Calculated properties

Compound & Symmetry & Case & Functional & Cell volume per atom [A^3/atom] \\
\hline
orthorhombic perovskite SrHfO3 & #62 & spin polarisation off & r2SCAN+rVV10 & 13.5 \\